Relaxed structures from a DFT study of Au on Ag's site at the 1/2⟨110⟩ edge dislocation in Ag (Fm-3m)

They can include metastable forms and reference structures, such as a clean host or a free molecule. Learned potentials proposed many of the starting structures, and made any amorphous part.

The defect in the dipole's cell (Ag743Au), relaxed in PBEsol with the first 504 atoms held:
744
Lattice="44.7243 0 0 0.0742 28.0606 2.4825 0 0 9.93" pbc="T T T"
Ag 2.851 1.278 0.74
Ag 17.828 1.309 0.727
Ag 5.831 1.37 0.713
Ag 8.823 1.406 0.7
Ag 11.834 1.407 0.698
Ag 14.84 1.382 0.706
Ag 21.371 8.113 0.733
Ag 26.768 0.944 0.816
Ag 29.738 0.881 0.825
Ag 32.713 0.858 0.827
Ag 23.794 1.052 0.793
Ag 20.813 1.187 0.76
Ag 2.205 8.219 0.763
Ag 18.615 8.267 0.823
Ag 4.942 8.344 0.886
Ag 15.89 8.344 0.969
Ag 7.666 8.354 1.034
Ag 10.408 8.318 1.119
Ag 13.159 8.323 1.093
Ag 7.291 3.689 1.427
Ag 10.323 3.689 1.405
Ag 13.361 3.683 1.412
Ag 16.388 3.652 1.448
Ag 22.384 3.413 1.539
Ag 1.283 3.509 1.516
Ag 19.396 3.549 1.497
Ag 4.277 3.631 1.471
Ag 28.517 10.221 1.529
Ag 31.339 10.193 1.513
Ag 34.165 10.188 1.512
Ag 28.304 3.215 1.581
Ag 31.247 3.175 1.585
Ag 34.188 3.17 1.587
Ag 37.128 3.201 1.586
Ag 25.353 3.294 1.567
Ag 40.073 3.27 1.574
Ag 43.03 3.377 1.551
Ag 25.702 10.288 1.553
Ag 22.903 10.407 1.585
Ag 20.121 10.562 1.635
Ag 25.831 17.373 1.585
Ag 3.462 10.659 1.667
Ag 6.243 10.733 1.748
Ag 17.342 10.686 1.708
Ag 23.053 17.515 1.652
Ag 20.268 17.665 1.696
Ag 14.646 17.824 1.748
Ag 17.464 17.769 1.726
Ag 9.02 10.729 1.817
Ag 11.79 10.718 1.832
Ag 14.562 10.723 1.789
Ag 8.997 17.844 1.758
Ag 11.822 17.844 1.761
Ag 8.808 5.973 2.09
Ag 11.844 5.965 2.076
Ag 14.892 5.957 2.115
Ag 17.975 5.896 2.209
Ag 5.738 5.956 2.161
Ag 41.464 5.625 2.344
Ag 23.972 5.651 2.331
Ag 44.409 5.737 2.311
Ag 21.005 5.773 2.288
Ag 2.676 5.865 2.253
Ag 27.299 19.698 2.344
Ag 29.819 5.511 2.363
Ag 32.726 5.492 2.366
Ag 35.631 5.503 2.367
Ag 38.542 5.545 2.361
Ag 26.904 5.562 2.354
Ag 27.154 12.611 2.386
Ag 29.958 12.569 2.353
Ag 24.356 12.707 2.422
Ag 7.437 27.154 2.445
Ag 10.408 27.176 2.444
Ag 13.383 27.163 2.445
Ag 21.567 12.853 2.458
Ag 18.78 12.996 2.5
Ag 24.57 19.807 2.48
Ag 25.29 26.754 2.535
Ag 22.306 26.885 2.501
Ag 19.326 27.015 2.471
Ag 16.354 27.112 2.452
Ag 7.614 13.105 2.576
Ag 10.404 13.104 2.605
Ag 13.193 13.098 2.594
Ag 15.985 13.076 2.55
Ag 21.801 19.961 2.551
Ag 18.983 20.08 2.573
Ag 10.413 20.203 2.584
Ag 13.275 20.193 2.583
Ag 16.134 20.155 2.579
Ag 31.277 26.631 2.572
Ag 28.276 26.666 2.561
Ag 4.34 1.331 3.207
Ag 19.32 1.252 3.226
Ag 7.325 1.394 3.187
Ag 10.328 1.41 3.181
Ag 13.339 1.399 3.183
Ag 16.335 1.353 3.197
Ag 31.307 7.837 3.17
Ag 34.17 7.833 3.171
Ag 25.595 7.933 3.179
Ag 28.447 7.867 3.174
Ag 37.033 7.854 3.174
Ag 39.893 7.911 3.177
Ag 22.768 8.042 3.195
Ag 42.737 8.008 3.181
Ag 0.821 8.142 3.21
Ag 28.582 14.949 3.192
Ag 25.787 15.014 3.243
Ag 28.253 0.907 3.305
Ag 31.225 0.865 3.309
Ag 25.282 0.993 3.289
Ag 22.304 1.118 3.26
Ag 19.987 8.192 3.252
Ag 3.578 8.291 3.299
Ag 22.998 15.146 3.287
Ag 20.211 15.298 3.324
Ag 17.251 8.322 3.375
Ag 6.304 8.363 3.445
Ag 17.415 15.407 3.36
Ag 9.004 15.478 3.409
Ag 11.808 15.476 3.415
Ag 14.612 15.46 3.395
Ag 20.63 22.358 3.43
Ag 8.961 22.537 3.387
Ag 11.866 22.54 3.388
Ag 14.774 22.515 3.392
Ag 17.692 22.455 3.404
Ag 14.527 8.338 3.522
Ag 23.609 22.231 3.481
Ag 9.034 8.334 3.572
Ag 11.785 8.315 3.603
Ag 26.657 22.117 3.568
Ag 5.781 3.67 3.93
Ag 8.806 3.692 3.894
Ag 11.843 3.686 3.887
Ag 14.876 3.675 3.91
Ag 23.871 3.349 4.037
Ag 41.549 3.32 4.047
Ag 44.516 3.442 4.017
Ag 20.892 3.481 4.002
Ag 2.778 3.575 3.977
Ag 17.894 3.609 3.955
Ag 27.108 10.249 4.022
Ag 29.928 10.204 4.002
Ag 32.752 10.188 3.993
Ag 24.3 10.341 4.05
Ag 27.222 17.332 4.026
Ag 26.83 3.249 4.058
Ag 29.776 3.19 4.066
Ag 32.718 3.168 4.068
Ag 35.658 3.181 4.069
Ag 38.599 3.23 4.064
Ag 21.511 10.482 4.09
Ag 24.442 17.438 4.104
Ag 18.733 10.634 4.151
Ag 4.852 10.708 4.189
Ag 15.952 10.715 4.233
Ag 21.663 17.594 4.159
Ag 18.868 17.723 4.195
Ag 7.584 17.835 4.234
Ag 10.41 17.846 4.244
Ag 13.234 17.837 4.239
Ag 16.056 17.802 4.22
Ag 22.225 24.591 4.223
Ag 19.252 24.716 4.192
Ag 7.472 24.844 4.168
Ag 16.298 24.805 4.175
Ag 10.412 24.866 4.168
Ag 13.353 24.854 4.169
Ag 7.633 10.738 4.27
Ag 10.406 10.721 4.314
Ag 13.175 10.72 4.3
Ag 28.23 24.369 4.316
Ag 25.218 24.456 4.268
Ag 16.433 5.937 4.64
Ag 7.278 5.972 4.6
Ag 10.327 5.968 4.559
Ag 13.363 5.963 4.571
Ag 19.499 5.839 4.736
Ag 4.199 5.92 4.693
Ag 28.363 5.532 4.842
Ag 31.273 5.498 4.847
Ag 34.178 5.494 4.849
Ag 37.086 5.52 4.848
Ag 25.441 5.602 4.827
Ag 40.001 5.581 4.837
Ag 22.495 5.708 4.795
Ag 42.932 5.678 4.812
Ag 1.173 5.801 4.769
Ag 31.359 12.56 4.825
Ag 28.661 19.69 4.751
Ag 28.556 12.584 4.85
Ag 25.754 12.651 4.886
Ag 22.96 12.776 4.922
Ag 25.937 19.738 4.901
Ag 5.954 27.127 4.931
Ag 14.869 27.143 4.93
Ag 17.839 27.069 4.942
Ag 8.922 27.17 4.926
Ag 11.896 27.174 4.927
Ag 20.174 12.93 4.96
Ag 17.383 13.045 5.007
Ag 6.216 13.094 5.035
Ag 23.192 19.886 5.006
Ag 20.397 20.026 5.048
Ag 26.782 26.703 5.033
Ag 23.798 26.817 5.001
Ag 20.815 26.952 4.968
Ag 9.01 13.107 5.078
Ag 11.798 13.101 5.087
Ag 14.588 13.092 5.058
Ag 17.561 20.123 5.059
Ag 8.981 20.199 5.065
Ag 11.844 20.201 5.067
Ag 14.705 20.178 5.064
Ag 29.774 26.643 5.051
Ag 20.813 1.187 5.725
Ag 2.851 1.278 5.705
Ag 17.828 1.309 5.692
Ag 5.831 1.37 5.678
Ag 8.823 1.406 5.665
Ag 11.834 1.407 5.663
Ag 14.84 1.382 5.671
Ag 29.877 7.848 5.654
Ag 32.739 7.832 5.652
Ag 35.602 7.84 5.655
Ag 27.019 7.895 5.659
Ag 38.464 7.878 5.658
Ag 24.177 7.982 5.667
Ag 41.318 7.954 5.66
Ag 21.371 8.113 5.698
Ag 44.147 8.07 5.673
Ag 2.206 8.219 5.728
Ag 29.979 14.938 5.652
Ag 27.184 14.973 5.7
Ag 24.391 15.073 5.749
Ag 26.768 0.944 5.781
Ag 29.738 0.881 5.79
Ag 32.713 0.858 5.792
Ag 23.794 1.052 5.758
Ag 18.615 8.267 5.788
Ag 21.605 15.224 5.789
Ag 18.814 15.36 5.824
Ag 4.942 8.344 5.851
Ag 15.89 8.344 5.934
Ag 16.013 15.44 5.86
Ag 7.601 15.472 5.88
Ag 10.407 15.479 5.898
Ag 13.21 15.471 5.89
Ag 22.113 22.297 5.934
Ag 19.157 22.411 5.897
Ag 7.507 22.523 5.871
Ag 10.414 22.542 5.87
Ag 13.32 22.531 5.872
Ag 16.231 22.489 5.879
Ag 7.666 8.354 5.999
Ag 25.123 22.168 6.002
Ag 10.408 8.318 6.084
Ag 13.159 8.323 6.058
Ag 28.201 22.086 6.099
Ag 4.277 3.631 6.436
Ag 7.291 3.689 6.392
Ag 10.324 3.689 6.37
Ag 13.361 3.683 6.378
Ag 16.388 3.652 6.413
Ag 28.304 3.215 6.546
Ag 25.353 3.294 6.532
Ag 40.073 3.27 6.54
Ag 22.384 3.413 6.504
Ag 43.03 3.377 6.516
Ag 1.283 3.509 6.481
Ag 19.396 3.549 6.462
Ag 28.517 10.221 6.494
Ag 31.34 10.193 6.478
Ag 34.165 10.188 6.477
Ag 25.702 10.289 6.518
Ag 28.612 17.314 6.467
Ag 25.831 17.373 6.55
Ag 31.247 3.175 6.55
Ag 34.188 3.17 6.552
Ag 37.128 3.201 6.55
Ag 22.903 10.407 6.55
Ag 20.121 10.562 6.6
Ag 3.462 10.659 6.632
Ag 23.053 17.515 6.617
Ag 8.942 24.859 6.65
Ag 6.243 10.733 6.713
Ag 17.343 10.687 6.673
Ag 20.268 17.665 6.661
Ag 8.997 17.844 6.723
Ag 11.822 17.844 6.725
Ag 14.646 17.824 6.713
Ag 17.464 17.769 6.691
Ag 23.719 24.522 6.727
Ag 20.736 24.657 6.689
Ag 14.825 24.834 6.654
Ag 17.773 24.765 6.664
Ag 11.883 24.864 6.651
Ag 9.02 10.73 6.781
Ag 11.79 10.718 6.797
Ag 14.563 10.723 6.754
Ag 26.722 24.403 6.775
Ag 29.744 24.354 6.817
Ag 11.843 5.965 7.041
Ag 5.738 5.956 7.126
Ag 8.807 5.973 7.055
Ag 14.893 5.957 7.08
Ag 2.676 5.865 7.218
Ag 17.974 5.896 7.174
Ag 29.819 5.511 7.328
Ag 32.726 5.492 7.331
Ag 35.631 5.503 7.332
Ag 38.542 5.546 7.326
Ag 26.904 5.562 7.319
Ag 41.464 5.625 7.309
Ag 23.972 5.651 7.296
Ag 44.409 5.737 7.276
Ag 21.005 5.773 7.252
Ag 29.958 12.569 7.318
Ag 27.299 19.698 7.309
Ag 27.154 12.611 7.351
Ag 24.356 12.707 7.386
Ag 21.567 12.853 7.423
Ag 24.57 19.807 7.445
Ag 19.326 27.015 7.436
Ag 16.354 27.112 7.416
Ag 7.437 27.154 7.41
Ag 10.408 27.176 7.409
Ag 13.383 27.163 7.411
Ag 18.78 12.996 7.465
Ag 7.614 13.105 7.541
Ag 15.985 13.076 7.515
Ag 21.801 19.961 7.516
Ag 18.983 20.08 7.538
Ag 10.413 20.203 7.549
Ag 13.275 20.193 7.548
Ag 16.134 20.155 7.544
Ag 31.277 26.631 7.537
Ag 28.276 26.666 7.526
Ag 25.29 26.754 7.5
Ag 22.306 26.885 7.466
Ag 10.404 13.104 7.57
Ag 13.192 13.098 7.559
Ag 10.327 1.41 8.146
Ag 13.339 1.398 8.148
Ag 31.307 7.837 8.135
Ag 34.17 7.833 8.136
Ag 25.595 7.933 8.144
Ag 28.447 7.867 8.139
Ag 37.033 7.854 8.139
Ag 39.893 7.911 8.141
Ag 42.737 8.008 8.146
Ag 22.304 1.118 8.225
Ag 4.34 1.331 8.172
Ag 19.32 1.252 8.191
Ag 7.325 1.394 8.152
Ag 16.335 1.353 8.162
Ag 22.768 8.043 8.16
Ag 0.821 8.142 8.175
Ag 19.987 8.192 8.217
Ag 28.582 14.949 8.157
Ag 25.787 15.014 8.208
Ag 28.253 0.907 8.27
Ag 31.225 0.865 8.274
Ag 25.282 0.993 8.254
Ag 3.578 8.291 8.264
Ag 17.251 8.322 8.34
Ag 22.998 15.146 8.252
Ag 20.211 15.298 8.289
Ag 17.414 15.407 8.325
Ag 6.304 8.363 8.41
Ag 9.004 15.478 8.374
Ag 11.808 15.476 8.38
Ag 14.612 15.46 8.36
Ag 23.609 22.231 8.445
Ag 20.63 22.358 8.395
Ag 8.961 22.537 8.352
Ag 11.866 22.54 8.353
Ag 14.774 22.515 8.357
Ag 17.692 22.455 8.369
Ag 9.034 8.333 8.537
Ag 14.527 8.338 8.487
Ag 26.657 22.117 8.533
Ag 11.785 8.315 8.568
Ag 2.778 3.575 8.942
Ag 17.894 3.609 8.92
Ag 5.782 3.67 8.895
Ag 8.805 3.692 8.86
Ag 11.843 3.686 8.852
Ag 14.877 3.675 8.874
Ag 26.83 3.249 9.023
Ag 29.776 3.19 9.031
Ag 32.718 3.168 9.033
Ag 35.658 3.181 9.034
Ag 38.599 3.23 9.029
Ag 23.871 3.349 9.002
Ag 41.55 3.319 9.012
Ag 44.516 3.442 8.982
Ag 20.893 3.481 8.967
Ag 27.108 10.249 8.987
Ag 29.928 10.204 8.967
Ag 32.752 10.188 8.958
Ag 24.3 10.341 9.015
Ag 27.222 17.332 8.99
Ag 21.51 10.483 9.055
Ag 18.732 10.634 9.116
Ag 24.442 17.438 9.068
Ag 21.663 17.594 9.123
Ag 7.472 24.844 9.133
Ag 16.298 24.805 9.14
Ag 10.413 24.866 9.133
Ag 13.353 24.854 9.134
Ag 4.852 10.708 9.154
Ag 7.633 10.737 9.235
Ag 15.952 10.715 9.198
Ag 18.868 17.723 9.159
Ag 7.584 17.835 9.198
Ag 10.41 17.847 9.208
Ag 13.234 17.837 9.203
Ag 16.056 17.802 9.184
Ag 25.218 24.456 9.233
Ag 22.225 24.591 9.188
Ag 19.252 24.716 9.157
Ag 10.405 10.721 9.279
Ag 13.175 10.721 9.265
Ag 28.231 24.369 9.281
Ag 10.328 5.968 9.524
Ag 13.363 5.963 9.535
Ag 16.434 5.937 9.606
Ag 7.278 5.973 9.566
Ag 1.173 5.801 9.734
Ag 19.5 5.839 9.701
Ag 4.199 5.92 9.658
Ag 28.661 19.69 9.715
Ag 28.363 5.532 9.807
Ag 31.273 5.498 9.812
Ag 34.178 5.494 9.814
Ag 37.086 5.52 9.813
Ag 25.441 5.602 9.792
Ag 40.001 5.581 9.802
Ag 22.495 5.708 9.76
Ag 42.932 5.678 9.777
Ag 28.556 12.584 9.816
Ag 31.36 12.56 9.79
Ag 25.754 12.651 9.851
Ag 22.961 12.776 9.887
Ag 20.174 12.93 9.925
Ag 25.937 19.739 9.865
Ag 20.815 26.952 9.932
Ag 5.954 27.127 9.895
Ag 14.869 27.143 9.894
Ag 17.839 27.069 9.906
Ag 8.921 27.17 9.89
Ag 11.896 27.174 9.892
Ag 17.383 13.045 9.972
Ag 6.216 13.094 10
Ag 9.01 13.106 10.043
Ag 14.588 13.092 10.023
Ag 23.192 19.886 9.97
Ag 20.397 20.026 10.012
Ag 17.561 20.123 10.023
Ag 8.981 20.199 10.029
Ag 11.844 20.201 10.031
Ag 14.705 20.178 10.028
Ag 29.774 26.643 10.015
Ag 26.782 26.703 9.997
Ag 23.798 26.817 9.965
Ag 11.798 13.101 10.052
Ag 29.877 7.848 10.619
Ag 32.739 7.832 10.617
Ag 35.602 7.84 10.62
Ag 27.019 7.895 10.624
Ag 38.464 7.878 10.623
Ag 24.177 7.982 10.632
Ag 41.318 7.954 10.625
Ag 44.147 8.07 10.638
Ag 29.979 14.938 10.616
Ag 27.184 14.973 10.664
Ag 24.391 15.073 10.713
Ag 21.605 15.224 10.753
Ag 16.014 15.439 10.824
Ag 18.814 15.36 10.788
Ag 7.601 15.472 10.844
Ag 7.507 22.523 10.835
Ag 10.414 22.542 10.834
Ag 13.32 22.531 10.836
Ag 16.231 22.489 10.843
Ag 10.406 15.479 10.862
Ag 13.21 15.471 10.854
Ag 22.113 22.297 10.898
Ag 19.158 22.411 10.861
Ag 25.123 22.168 10.966
Ag 28.2 22.085 11.064
Ag 28.612 17.314 11.432
Ag 14.825 24.834 11.618
Ag 17.773 24.765 11.628
Ag 8.943 24.859 11.614
Ag 11.883 24.864 11.615
Ag 26.722 24.403 11.739
Ag 23.719 24.522 11.691
Ag 20.736 24.657 11.653
Ag 29.744 24.354 11.781
Ag 35.686 0.871 0.828
Ag 38.652 0.923 0.821
Ag 41.619 1.02 0.801
Ag 44.594 1.149 0.771
Ag 36.991 10.206 1.524
Ag 39.812 10.262 1.542
Ag 42.62 10.367 1.566
Ag 0.684 10.512 1.605
Ag 39.711 17.342 1.584
Ag 42.492 17.475 1.651
Ag 0.551 17.63 1.696
Ag 3.354 17.748 1.723
Ag 6.172 17.817 1.743
Ag 32.775 19.719 2.148
Ag 30.026 19.702 2.204
Ag 35.523 19.691 2.204
Ag 32.761 12.556 2.338
Ag 35.566 12.558 2.349
Ag 38.245 19.677 2.344
Ag 38.372 12.588 2.378
Ag 41.174 12.672 2.41
Ag 43.965 12.808 2.443
Ag 2.026 12.959 2.481
Ag 4.818 13.067 2.527
Au 40.98 19.773 2.479
Ag 40.269 26.725 2.54
Ag 43.249 26.849 2.508
Ag 1.503 26.982 2.478
Ag 4.472 27.089 2.455
Ag 43.753 19.925 2.553
Ag 1.838 20.052 2.574
Ag 4.688 20.139 2.577
Ag 7.55 20.187 2.58
Ag 34.288 26.625 2.573
Ag 37.287 26.649 2.563
Ag 1.36 1.215 3.238
Ag 31.374 14.934 3.154
Ag 34.161 14.928 3.152
Ag 36.953 14.931 3.188
Ag 39.75 14.984 3.238
Ag 34.2 0.86 3.31
Ag 37.169 0.891 3.308
Ag 40.134 0.966 3.295
Ag 43.105 1.082 3.269
Ag 42.54 15.106 3.282
Ag 0.603 15.258 3.318
Ag 3.396 15.385 3.35
Ag 6.199 15.456 3.382
Ag 0.197 22.326 3.433
Ag 3.134 22.43 3.404
Ag 6.053 22.501 3.39
Ag 41.941 22.198 3.484
Ag 38.883 22.096 3.576
Ag 29.737 22.072 3.652
Ag 32.778 22.068 3.678
Ag 35.816 22.06 3.655
Ag 32.771 17.315 3.92
Ag 35.541 17.3 3.949
Ag 35.578 10.194 3.999
Ag 38.403 10.228 4.015
Ag 41.218 10.308 4.036
Ag 30.001 17.311 3.95
Ag 38.318 17.305 4.027
Ag 44.017 10.436 4.065
Ag 2.073 10.59 4.115
Ag 41.102 17.402 4.104
Ag 43.885 17.553 4.162
Ag 1.951 17.695 4.194
Ag 4.762 17.788 4.215
Ag 43.325 24.553 4.228
Ag 1.576 24.684 4.197
Ag 4.529 24.783 4.176
Ag 31.261 24.349 4.346
Ag 34.298 24.343 4.347
Ag 37.325 24.353 4.32
Ag 40.336 24.426 4.272
Ag 31.397 19.715 4.645
Ag 34.149 19.71 4.644
Ag 34.163 12.555 4.823
Ag 36.969 12.568 4.845
Ag 36.886 19.672 4.752
Ag 39.774 12.623 4.877
Ag 42.57 12.735 4.909
Ag 0.633 12.885 4.944
Ag 39.61 19.713 4.902
Ag 2.989 27.04 4.948
Ag 3.421 13.021 4.986
Ag 42.357 19.85 5.009
Ag 38.779 26.68 5.036
Ag 41.759 26.784 5.007
Ag 44.738 26.915 4.974
Ag 0.426 19.993 5.051
Ag 3.262 20.101 5.059
Ag 6.118 20.168 5.061
Ag 32.783 26.625 5.056
Ag 35.79 26.632 5.052
Ag 32.768 14.931 5.63
Ag 35.557 14.927 5.649
Ag 44.595 1.149 5.736
Ag 38.352 14.949 5.696
Ag 41.146 15.04 5.742
Ag 35.686 0.871 5.793
Ag 38.652 0.923 5.786
Ag 41.619 1.02 5.765
Ag 43.933 15.182 5.784
Ag 1.997 15.328 5.817
Ag 4.796 15.428 5.849
Ag 43.436 22.262 5.937
Ag 1.669 22.381 5.899
Ag 4.595 22.47 5.878
Ag 40.424 22.14 6.01
Ag 37.351 22.067 6.103
Ag 31.261 22.069 6.155
Ag 34.294 22.063 6.155
Ag 31.387 17.315 6.41
Ag 34.156 17.309 6.41
Ag 36.991 10.206 6.489
Ag 39.812 10.262 6.507
Ag 42.62 10.367 6.531
Ag 36.93 17.296 6.467
Ag 39.712 17.345 6.547
Ag 0.684 10.512 6.57
Ag 42.492 17.478 6.615
Ag 0.552 17.63 6.662
Ag 3.354 17.748 6.688
Ag 6.172 17.817 6.708
Ag 41.834 24.489 6.732
Ag 0.092 24.622 6.693
Ag 3.054 24.738 6.667
Ag 6.002 24.818 6.653
Ag 32.78 24.346 6.833
Ag 35.814 24.343 6.819
Ag 38.833 24.38 6.78
Ag 32.774 19.719 7.113
Ag 30.026 19.702 7.169
Ag 35.521 19.691 7.169
Ag 32.762 12.556 7.303
Ag 35.566 12.558 7.315
Ag 38.372 12.588 7.344
Ag 38.25 19.676 7.308
Ag 41.174 12.673 7.375
Ag 43.965 12.808 7.408
Ag 2.026 12.959 7.446
Ag 40.979 19.774 7.445
Ag 1.503 26.981 7.443
Ag 4.472 27.089 7.42
Ag 4.818 13.067 7.492
Ag 43.745 19.926 7.518
Ag 1.84 20.052 7.538
Ag 4.689 20.139 7.542
Ag 7.55 20.187 7.545
Ag 34.289 26.625 7.538
Ag 37.287 26.649 7.529
Ag 40.269 26.725 7.506
Ag 43.249 26.849 7.473
Ag 31.374 14.934 8.119
Ag 34.162 14.928 8.117
Ag 43.106 1.082 8.234
Ag 1.36 1.216 8.203
Ag 36.954 14.932 8.153
Ag 39.75 14.984 8.202
Ag 42.541 15.105 8.246
Ag 34.2 0.86 8.275
Ag 37.169 0.891 8.273
Ag 40.134 0.966 8.26
Ag 0.602 15.259 8.283
Ag 3.395 15.385 8.315
Ag 6.199 15.456 8.347
Ag 41.943 22.198 8.45
Ag 0.197 22.325 8.396
Ag 3.135 22.43 8.369
Ag 6.052 22.501 8.355
Ag 38.891 22.091 8.539
Ag 29.737 22.072 8.618
Ag 32.777 22.068 8.643
Ag 35.815 22.061 8.618
Ag 30.001 17.311 8.915
Ag 32.772 17.315 8.885
Ag 35.542 17.3 8.914
Ag 35.578 10.194 8.964
Ag 38.403 10.229 8.98
Ag 41.218 10.309 9
Ag 44.017 10.436 9.03
Ag 38.322 17.309 8.989
Ag 2.073 10.591 9.08
Ag 41.102 17.4 9.064
Ag 43.881 17.556 9.124
Ag 4.529 24.783 9.141
Ag 1.95 17.694 9.159
Ag 4.761 17.788 9.18
Ag 40.337 24.424 9.24
Ag 43.329 24.557 9.193
Ag 1.576 24.684 9.161
Ag 31.261 24.349 9.311
Ag 34.298 24.343 9.312
Ag 37.326 24.352 9.284
Ag 31.398 19.715 9.61
Ag 34.15 19.71 9.61
Ag 36.887 19.674 9.714
Ag 34.164 12.555 9.788
Ag 36.969 12.569 9.811
Ag 39.774 12.623 9.842
Ag 42.57 12.735 9.874
Ag 0.633 12.887 9.909
Ag 39.612 19.709 9.864
Ag 44.739 26.916 9.94
Ag 2.989 27.04 9.913
Ag 3.421 13.021 9.95
Ag 42.359 19.851 9.97
Ag 0.427 19.993 10.013
Ag 3.262 20.101 10.024
Ag 6.119 20.168 10.026
Ag 32.783 26.625 10.021
Ag 35.79 26.632 10.017
Ag 38.779 26.68 10.001
Ag 41.759 26.784 9.972
Ag 32.768 14.931 10.595
Ag 35.557 14.928 10.614
Ag 38.353 14.952 10.661
Ag 41.146 15.038 10.708
Ag 43.932 15.185 10.749
Ag 1.997 15.328 10.782
Ag 4.796 15.428 10.814
Ag 4.595 22.47 10.843
Ag 43.447 22.266 10.898
Ag 1.67 22.381 10.864
Ag 40.428 22.138 10.972
Ag 31.261 22.069 11.12
Ag 34.293 22.064 11.12
Ag 37.347 22.068 11.066
Ag 31.387 17.315 11.375
Ag 34.156 17.31 11.374
Ag 36.931 17.297 11.431
Ag 3.055 24.739 11.632
Ag 6.002 24.818 11.618
Ag 38.834 24.378 11.744
Ag 41.836 24.488 11.696
Ag 0.094 24.624 11.659
Ag 32.78 24.346 11.798
Ag 35.814 24.343 11.784
